When vacancy-mediated In diffusion in dititanium nitride in #136 (on Ti's site, paired with a vacancy of Ti) is calculated with PBEsol on r²SCAN geometries (remark: not checked against measurements; the host rearranges differently round the pair and the lone vacancy), the solute-vacancy binding energy (positive if they attract) is 1.09 eV. We ran DFT (r2SCAN) on the C_{Si}–H_{i} center in alpha-quartz silica in #154 (net spin 0 μB at charge +1 and 1 μB at charge 0, in a metastable form at charge +1) (remark: it has rearranged away from the named sites; one charge is never the lowest (negative U); such values missed their lab check) and found that its relaxation energy (charge +1, from the geometry of charge 0) is 2.67 eV and its relaxation energy (charge 0, from the geometry of charge +1) is 2.00 eV. When the bond scission of adsorbed PF2O that gives PFO* and F* on platinum (111) is calculated with harmonic transition-state theory on r²SCAN+rVV10//rev-vdW-DF2 (remark: the same calculation in rev-vdW-DF2 missed its lab check on barriers), the log10 of the forward rate constant in s⁻¹ (200 °C) is -4.6, the log10 of the forward rate constant in s⁻¹ (300 °C) is -1.6, the log10 of the forward rate constant in s⁻¹ (400 °C) is 0.6 and the log10 of the backward rate constant in s⁻¹ (300 °C, per site at unit coverages) is 6.7. We ran HISS on N_O-H complex near the a-SiO2/a-InGaZnO4 interface (1.3 Å into the amorphous SiO2 from interface 1) (remark: one site in one model; the passivant doesn't stay bonded at the defect; the same calculation in HSE06 missed its lab check) and found that its transition level above valence band of amorphous InGaZnO4 (+1/0) is 0.99 eV. We ran hybrid DFT (HSE06) on the Ca_{Zr}–Ge_{Zr} center in monoclinic zirconium dioxide in #14 (in its lowest form at each charge) (remark: the pair may not be bound; its two charges lie on unlike sites or axes; not checked against measurements) and found that its transition level above valence band (-2/-4) is 4.25 eV, its pressure coefficient of the transition level's height above the valence band (-2/-4) is 42 meV/GPa and its pressure coefficient of the transition level's depth below the conduction band (-2/-4) is -46 meV/GPa. When the polar Pca2₁ phase of HfO2 with 6.25 cat.% Y and 6.25 cat.% P (stress-free, one quasi-random Hf28Y2P2O64 cell, uniform polarization reversal through the tetragonal structure) is calculated with r²SCAN+rVV10 (remark: the tetragonal structure is distorted), the volume per cation site (at the transition state) is 33.52 Å³ and the calculated band gap (at the transition state) is 4.5 eV. We ran B3LYP-D4/C-PCM on the fourth transition state in the aqueous oxidation of the Ge-Si bond of Ge(SiH3)2(OH)-SiH3 (a cluster model of SiGe) by H2O2 with F⁻ (3 further explicit waters, etchant at 1 mol/L, its parts already together, multistep oxidation; at this point: Si-F breaks) and found that its Ge-Si distance (bond to the leaving group) is 4.368 Å and its magnitude of the imaginary frequency is 111 cm-1. We ran r²SCAN+rVV10 on rev-vdW-DF2 geometries on an ordered monolayer of the amine C8H19N (R-NH2 → RNH2*, R = octyl) on bare tetragonal W2N(001), of the β-Mo2N type (remark: not checked against measurements; the uncoated surface has a lower, rebuilt form; a small difference, which magnifies errors) and found that its reaction energy per added molecule (on going from 3.64 to 5.46 per nm², negative if favourable) is -1.7 eV. When the etch step NF3(g) → F (on 1 C) + NF2 (near the surface, with no covalent bond to it) (NF3 breaking its N-F bond) on clean C(100)-(2×1) diamond with symmetric dimers (1.01 nm² cell) is calculated with r²SCAN+rVV10 (remark: r2SCAN+rVV10's magnetism here may be an artefact; charges from the smooth valence density), the Bader charge of the reacting N atom at the transition state is 0.81 e and the Bader charge of the reacting F atom at the transition state is -0.40 e. We ran rev-vdW-DF2 on AlH3(N(CH3)3) adsorbed on Al/Co-terminated CoAl(110) precovered with 17.6 Co per nm² (0.91 nm² cell) (remark: this method missed its lab check on clean surfaces; an adsorbed state may be short-lived; it may split as it lands) and found that its adsorption energy (negative if bound) is -2.93 eV and its change in adsorption energy from the clean surface (positive if weaker) is 0.51 eV. We ran PBE0-D3(BJ) on r²SCAN+rVV10 geometries on the reaction Si-CH3 + H2S → Si-SH + CH4 of one molecule with one Si-CH3 bond in porous low-k organosilicate glass (SiCOH) with two methyl groups per three Si atoms (simulated as Si27C18O45H54) (at one 1.84 Å bond picked for a low product, with the attacked Si bonded to 3 O and 1 C, and the leaving C to 3 H and 1 Si at angles of 109°, 111° and 113° to the bond) (remark: the same calculation in r2SCAN+rVV10 missed its lab check on reaction energies; the glass is a bond-switching model) and found that its reaction energy (from the free gas and the empty glass, with the by-product removed to the gas, negative if favourable) is -0.74 eV. We ran ωB97M-V//ωB97X-D3(BJ) on gaseous YCl(NEt2) (name: chloro(diethylamido)yttrium) (remark: not checked against measurements) and found that its adiabatic electron affinity (the anion is rearranged) is 1.01 eV. We ran DFT (r2SCAN) on an O atom (bonded to 1 Ga and 2 Zn; 2.88 Å from the defect) at an O vacancy (charge 0; the missing O was bonded to 1 Ga and 3 Zn; nearest metals Zn at 1.4 Å, Ga at 1.7 Å, Zn at 2.5 Å, Zn at 2.7 Å and Zn at 2.8 Å) in amorphous Ga-Zn oxide (Ga:Zn = 1:2) (remark: such values missed their lab check; a learned potential made the glass) and found that its quadrupole coupling C_Q of ¹⁷O is 5.48 MHz and its field-gradient asymmetry η is 0.65. When bond scission in adsorbed SiH2F yielding SiHF* + H* on the Ni/Si termination of NiSi(010) (Miller indices for b < a < c) is calculated with optB88-vdW//rev-vdW-DF2 (remark: not checked against measurements; a bond is so stretched that an adsorbate may be little more than its pieces), the reaction energy (each species adsorbed separately) is -0.61 eV. We ran HSE06 ΔSCF on an O atom (bonded to 1 H at 1.00 Å and 2 Ge at 1.85 to 1.93 Å; bonded to the added H; 1.7 Å into the amorphous GeO2 from the interface) at interstitial H (charge +1; 1.7 Å into the amorphous GeO2 from the interface) in a stack of GeO2 on Ge(001) (remark: atoms' shifts narrowly missed their lab check; one small model of the interface) and found that its core-level O 1s binding-energy shift (relative to the same atom without the defect) is 2.73 eV. We ran ωB97M-V//ωB97X-D3(BJ) on the gas-phase oxidative addition CuCp + SiH2Cl2 → Cu(SiH2Cl)CpCl (remark: this method missed its lab check on activation energies) and found that its activation enthalpy at 298 K (from separated reactants, singlet path) is -29.2 kJ/mol.